First-principles data

When Ag0.5Al2.5S4 (alloy, spinel, Fd-3m) is measured, the density is 3.26 g/cm³ (X-ray density). r2SCAN+rVV10 predicts that AgAl5S8 in P-42m, #111 has a mass density of 2.78 g/cm³, a decomposition energy (negative if stable) of 29 meV per atom and a cohesive energy of 4.45 eV/atom.

r2SCAN+rVV10 predicts that the (10-1) surface plane of Ca6Bi2S3 in C2/m, #12 has an ionization potential of 3.52 eV.

DFT-r2SCAN gives hexagonal YGaO3 in P6_3cm, #185 a mass density of 5.58 g/cm³, a decomposition energy (negative if stable) of 38 meV per atom and a cohesive energy of 6.09 eV/atom.

DFT-PBEsol gives the (0001) surface plane of V2CP2 in P6_3/mmc, #194 a work function Φ of 5.44 eV.